r2SCAN run on CsCl-type TiTc finished: B0 = 217 GPa
r2SCAN run on tetragonal MgIr3Al2 (P4/mmm) finished: first-neighbor distance r(Ir–Al) = 2.55 angstrom, first-neighbor distance r(Mg–Ir) = 2.68 angstrom
r2SCAN run on Ba3CaSb2O9 (P-3m1) finished: energy spacing of the two uppermost valence bands = 0.00 eV
r2SCAN run on monoclinic La2MnScS6 (P2_1/c) finished: separation of the two highest valence bands in the VBM spin channel = 0.03 eV
r2SCAN+rVV10 run on monoclinic C14H11ClN2O4S (P2_1) finished: electron mass parallel to the a-axis = 1.8 m₀, me* along b = 2.2 m₀
r2SCAN run on tetragonal PdAuZn6 (P4/mmm) finished: intensity reflection coefficient at 450 nm = 69 %, intensity reflection coefficient at 550 nm = 71 %, intensity reflection coefficient at 633 nm = 77 %, intensity reflection coefficient at 650 nm = 77 %
r2SCAN run on monoclinic Sc4SiPTe2 (P2/m) finished: imaginary dielectric function ε2 (interband only) at 0.5 eV = 1.2, imaginary dielectric function ε2 (interband only) at 0.75 eV = 2.6, imaginary dielectric function ε2 (interband only) at 1 eV = 5.1, imaginary dielectric function ε2 (interband only) at 1.25 eV = 9.5, imaginary dielectric function ε2 (interband only) at 1.5 eV = 12, imaginary dielectric function ε2 (interband only) at 2 eV = 12
r2SCAN run on Ti2Ni2Zn3 (R-3m) finished: volume-normalized absorption cross section of a small nanosphere in water (400–700 nm) = 15 μm²/μm³, volume-normalized absorption cross section of a small nanosphere in water (700–1350 nm) = 4.1 μm²/μm³
r2SCAN+rVV10 run on monoclinic K2ReI4Cl2 (C2/m) finished: electron DOS effective mass = 6.2 m₀, effective density of states in the conduction band at 300 K = 3.8e+20 cm⁻³, separation between the lowest conduction band and the next one of the same spin = 0.07 eV, effective hole mass = 1.8 m₀, density of states effective mass of holes = 2.5 m₀, valence band effective density of states Nv at 300 K = 9.7e+19 cm⁻³
r2SCAN with spin–orbit coupling run on monoclinic LaGaI4 (C2/m) finished: spin splitting of the valence band = 0.00 meV, spin-splitting coefficient αVB = 0.00 eV Å, spin-splitting energy ΔE (CB) = 0.00 meV, k-linear conduction-band spin-splitting coefficient = 0.00 eV Å
r2SCAN run on tetragonal Ni3Zn5 (I4/mmm) finished: cell volume per atom = 12 A^3/atom
r2SCAN run on hexagonal Sc3RuGa3Si2 (P-62m) finished: single-crystal elastic constant C11 = 193 GPa, single-crystal elastic constant C12 = 56.9 GPa, single-crystal elastic constant C13 = 82.7 GPa, single-crystal elastic constant C33 = 213 GPa, single-crystal elastic constant C44 = 91.9 GPa
r2SCAN run on tetragonal Mg2Ir3PdSn4 (P-4m2) finished: lightness (L*) = 81, redness (a*) = -1, CIELAB b* = 4, colour coordinate C* (CIELAB) = 4
HSE06 run on BiNi4O8 (R-3) finished: computed minimum direct band gap = 0.70 eV
r2SCAN+U run on rhombohedral Mg2CrV3O8 (R-3) finished: energy above the convex hull = 2 meV per atom, mass density = 4.26 g/cm^3
r2SCAN run on cubic AmPd2 (Fd-3m) finished: cell volume per atom = 19 A^3/atom